zinc-blende ZnS(110) with a monolayer of H2S (one per top-layer Zn) that is one-third dissociated to SH and H, Cl atom (in Cl5Si2; bonded to Si; accepting an H bond from S; one of 5 alike) of the adsorbed product of the step S-H* + Si2Cl6 → S-Si(SiCl3)Cl2* + HCl (SiCl3 = trichlorosilyl), θ = 0.82 nm⁻² by r2SCAN on r2SCAN+rVV10 geometries (remark: the surface is metastable, as it has a lower form; the product may have lower forms) -> initial-state Bader charge of Cl (no core hole) -0.74 e, Bader charge on Cl in the core-hole state, including the charge of the hole -0.01 e, adsorbate's uptake of Bader electrons in response to core ionisation (overstates the charge transfer) 0.19, peak-to-peak variation of the initial-state chlorine 2p3/2 shift among like atoms 0.21 eV
a-InGaZnO (In:Ga:Zn = 4:1:1), Zn atom (bonded to 4 O; 3.92 Å from the defect) at an O vacancy holding one H (charge +1; as H on metal; the missing O was bonded to 3 In; nearest metals In at 2.1 Å, In at 2.3 Å, In at 2.5 Å, In at 3.1 Å and In at 3.2 Å) by r2SCAN (remark: such values missed their lab check; a learned potential made the glass) -> ⁶⁷Zn quadrupolar coupling constant C_Q 21.2 MHz, quadrupolar asymmetry parameter ηQ 0.61
S_Cu at the (112)[1-10] symmetric tilt grain boundary in θ-CuAl2, one solute per 0.83 nm² of boundary area by r2SCAN (remark: not checked against measurements; the solute relaxes over 1 Å off that site) -> segregation energy from its most stable form, off the lattice sites beside an empty Cu site, in bulk CuAl2 (negative if bound) (most stable site) -0.99 eV
bare Mo(110), band of the symmetric C-H stretch of CH3 bonded to Si (one mode per cell) at the reacting site before the step Cl* + SiMe3* → SiMe3Cl (earlier: SiMe3Cl dissociates at its bond to Cl), 1.1 nm² cell by rev-vdW-DF2 (remark: not checked against measurements) -> infrared intensity I⊥ (per cell, field perpendicular to the surface plane) 8.5 km/mol
hydrogen interstitial (H_i) in amorphous Sn-Zn oxide with Sn:Zn = 1:1, 155-atom supercell, sample 3 by HSE06 (relaxed in HSE06) + transition-state theory with r2SCAN prefactors (remark: a learned potential made the glass; the activation energy is too high, to judge by measurements on In-Ga-Zn oxides) -> log₁₀(D / cm² s⁻¹) in charge state +1 at 100 °C -16.2, log₁₀(D / cm² s⁻¹) in charge state +1 at 200 °C -13.2, log₁₀(D / cm² s⁻¹) in charge state +1 at 300 °C -11.3, log₁₀(D / cm² s⁻¹) in charge state +1 at 400 °C -10.0
SiH3CH3 adsorbed on Si-terminated tetragonal WSi2(112) precovered with 6.4 Br per nm², 1.24 nm² cell by rev-vdW-DF2 (remark: the surface itself rearranges; the layer has a lower arrangement that the search missed) -> net atoms-in-molecules (AIM) charge of the adsorbate 0.00 e, ΔΦ_ads 0.00 eV, highest-frequency harmonic mode of the adsorbate 3024 1/cm
α-phase Al2O3(0001), bare before modification, O replaced by 2 F, 10.2 per nm², recoil ejection of AlF from the surface, kick away from the surface along its normal, on AlF as a whole incl. bridging ligands, 1 Al-O, 3 Al-F and 1 F-Al anchoring bonds, Al 2.74 Å below the topmost atom, 1.37 nm² cell, 0 K by HSE06 on r2SCAN geometries (remark: not checked against measurements) -> unrelaxed removal energy of neutral AlF (all atoms fixed) 14.28 eV
tetragonal SrTiO3, iridium dopant on a titanium site, charge +1, spin 1, about C1 symmetry, nucleus: O with 1 Ir at 1.89 Å, 1 Ti at 2.11 Å and 3 Sr at 2.68 to 2.79 Å, 1.89 Å from the atom with the most spin by DD-PBE0 on HSE06 geometries (remark: some of the distortion may be the host's own) -> ¹⁷O hyperfine coupling (Axx + Ayy + Azz)/3 -7.58 MHz, anisotropic part b of the ¹⁷O hyperfine interaction (A∥ = a_iso + 2b) 10.7 MHz, ¹⁷O CQ -3.96 MHz, net unpaired spin inside the atomic Voronoi polyhedron 0.260 electrons